Calculated properties

silicon (100) surface in the 2×1 reconstruction with one hydrogen atom at each end of every dimer, etch step (*Si)2(*SiH)CH + HCl(g) → (*Si)(*SiH)CH2 + *SiCl (HCl breaking the C-Si back bond; C in place of the reacting Si atom), 1.18 nm² cell
functional: HSE06-D3(BJ)//r2SCAN+rVV10 with a ωB97M-V cluster correction
remark: r2SCAN+rVV10 missed its lab check on barriers
ΔE‡ relative to the adsorbed reactants: 1.44 eV
transition-state energy relative to the separated reactants: 1.20 eV
backward activation energy Ea,b: 1.59 eV
ΔE‡_overall (maximum of Ej − Ei with state j after state i): 1.44 eV

α-cristobalite SiO2(101) with 4.9 single silanols per nm², reaction O-Hf(NEtMe)3* + iPrOH → O-Hf(NEtMe)2(OiPr)* + HNEtMe (co-reactant's ligand exchange; following O-H* + Hf(NEtMe)4 → O-Hf(NEtMe)3* + HNEtMe; the grafted Hf is bonded to one O and one OH of the surface), 1.63 nm² cell
functional: RPBE//r2SCAN+rVV10
remark: r2SCAN+rVV10 missed its lab check on barriers; the saddle covers only part of the step
forward reaction barrier from the adsorbed state: 0.58 eV
transition-state energy relative to the separated reactants: 0.42 eV
Ea,rev (from adsorbed products): 0.46 eV
maximum uphill energy along the full pathway through desorption, from any state to any later one: 0.58 eV

bare β-Si3N4(0001), etch step CCl4(g) → CCl3 (near the surface, with no covalent bond to it) + Cl (on 1 Si), where the CCl3 is held as a cation (CCl4 breaking its C-Cl bond), 1.50 nm² cell
functional: r2SCAN+rVV10
remark: not checked against measurements; no saddle was found; the barrier from the intact adsorbed state is unknown; the surface is metastable, as it has a lower form
activation energy Ea referenced to the path's starting point: 0.00 eV

HfO2(001) (monoclinic phase, bare surface), etch step CHF3(g) → CHF2 (on 1 Hf and 1 O) + F (on 2 Hf) (CHF3 breaking its C-F bond), 1.06 nm² cell
functional: r2SCAN+rVV10
remark: not checked against measurements; the surface is metastable, as it has a lower form
intrinsic barrier from the adsorbed state: 0.69 eV
transition-state energy relative to the separated reactants: 0.00 eV
activation barrier in the reverse direction: 3.31 eV
maximum energy climb along the reaction path, from any state to a later one: 0.69 eV

H-covered Si(001)-2×1, reaction H* + H* → H2(g) (recombinative desorption) at the two atoms of one dimer (Si-H and Ge-H), 2.36 nm² cell
functional: rev-vdW-DF2//r2SCAN+rVV10
remark: r2SCAN+rVV10 missed its lab check on barriers; a higher saddle may lie on the way; other bonds change too; the surface rearranged as it relaxed
activation energy: 2.07 eV
Ea,rev (from adsorbed products): 0.61 eV